MEAM (force field) gives rhombohedral Fe6Co in R-3m (remark: without LO-TO splitting) a top zone-centre optical mode of 289 cm^-1.